DFT results

a-SiO<sub>2</sub> with a free-OH surface coverage of 1.4 groups/nm², etch step (*O)2Si(OH)2 + H2O(g) + H2O(g) → (*O)Si(OH)3 + *OH + H2O(g) (H2O breaking the Si-O back bond, with a second H2O as the proton's relay; once the site has reacted with 1 H2O), Si site with initial Si-O bond lengths of 1.61, 1.62, 1.63 and 1.63 Å, cleavage of the 1.63 Å bond, 1.45 nm² surface cell; r2SCAN+rVV10 (remark: one patch of a glass that a learned potential made; one site of one small amorphous model; the surface is metastable, as it has a lower form); ZPE correction to E<sub>a</sub> (adsorbed state → TS) 0.03 eV; ZPE correction to the transition-state energy relative to the separated reactants 0.25 eV; ΔZPE for co-adsorption of both molecules prior to reaction 0.22 eV; ZPE(separated products) − ZPE(separated reactants) 0.09 eV